Simulation summary

Fe₇Ga in I4/mmm / r²SCAN / DOS at the Fermi level 0.53 per eV per atom
CoTi3V2(PO4)6 in P1 / r2SCAN+U shifted to the HSE06 gap / long-wavelength refractive index 1.91 / electronic part of the relative permittivity (ε_el) 3.63 / index of refraction at 589 nm 1.75 / long-wavelength birefringence 0.163 / birefringence at a wavelength of 589 nm 0.521 / direct absorption onset at α = 1 μm⁻¹ 1.87 eV
Sr₄Bi₂S in I4/mmm / r2SCAN+rVV10 / formation enthalpy -1.43 eV per atom
antiperovskite Nd3SnN in Pm-3m / r2SCAN+rVV10 / R at λ = 450 nm 44 % / R at λ = 550 nm 43 % / R at λ = 633 nm 44 % / R at λ = 650 nm 43 %
Ca₃NF₃ in Pm3̄m / r²SCAN / elastic constant C11 180 GPa / elastic constant C12 32.6 GPa / elastic constant C44 48.3 GPa
Mg₆AuIn in P4/mmm / r²SCAN / average Bader charge of Mg 1.25 e / average Bader charge of Au -4.42 e / average Bader charge of In -3.06 e
K(HF)₂(AsF₆) in C2/m / r²SCAN / H 1s orbital occupancy per atom 0.3 / H 1s-band center vs. VBM (occupied states) -4.84 eV / F 2p orbital occupancy per atom 5.6 / F 2p-band center vs. VBM (occupied states) -1.67 eV
Nb₅Rh₆Pd in Immm / r²SCAN / real part of the relative permittivity at 633 nm -1.7 / imaginary dielectric function ε_2(633 nm) 33